SCAN gives MgZn4O5 [I-4m2] (at 7.5 GPa) a hole mass (harmonic mean over directions) of 0.788 m_e.